| crystal | case | functional | remark | result |
|---|---|---|---|---|
| amorphous InGaZnO4 | H atom (of a hydroxyl; nearest O at 0.979 and 2.07 Å; its O has Ga at 1.92 Å (which has 5 O), Ga at 2.06 Å (5 O)) at interstitial H (charge -1; as a hydroxyl; nearest metals Ga at 2.4 Å, Ga at 2.6 Å, Zn at 2.9 Å, In at 2.9 Å and Zn at 3.0 Å) | LAK on r2SCAN geometries | such values missed their lab check, which had only other elements; a learned potential made the glass; it may ionize in a larger cell; metals trap two of the electrons, and in HSE06 such forms are almost never as stable as charge +1; includes a lasting rearrangement of the glass | ²H quadrupole coupling constant C_Q 0.252 MHz; EFG asymmetry parameter η 0.09 |
| amorphous HfO2 surface with an OH density of 6.7 nm⁻² | bis(dimethylamino)dimethylsilane adsorbed, in-plane cell area 1.19 nm² | r2SCAN+rVV10 | one patch of a glass that a learned potential made | change in the cell's dipole moment on adsorption (positive if its positive end points outward) 0.25 e Å; shift in the adsorption energy due to zero-point vibrations 0.10 eV; ΔS_ads (harmonic, 250 °C, 1 bar) -226 J/(mol K) |
| dehydrated surface of amorphous SiO2 bearing strained, exposed Si centers and 1.4 free OH groups per square nanometer | reaction O-H* + Ge2H6 → O-GeH3* + GeH4, in-plane cell area 1.45 nm² | r2SCAN+rVV10 | one patch of a glass that a learned potential made; the slab has a lower form | final-state (FS) bond length of the new Ge–O bond 1.78 Å |
| Ru(0001)-(1×1)-H with H in fcc sites | reaction HfCp(NMe2)3 → Hf(NMe2)3* + C5H5* (HfCp(NMe2)3 = (cyclopentadienyl)tris(dimethylamido)hafnium), 1.01 nm² supercell, gas pressure 10 Pa | transition-state theory on r2SCAN+rVV10 | this method missed its lab check on sticking probabilities; a lower, reacted state exists; another reaction may be faster; crowded by its periodic images; the product can fall back, so it assumes a further step that takes 1 s; with estimated vibrations | log10 of the net rate per site in s⁻¹ at 150 °C, ignoring competing reactions -14.8; log10 of the net rate per site in s⁻¹ at 250 °C, ignoring competing reactions -15.0; log10 of the net rate per site in s⁻¹ at 350 °C, ignoring competing reactions -15.0; log10 of the net rate per site in s⁻¹ at 450 °C, ignoring competing reactions -15.1 |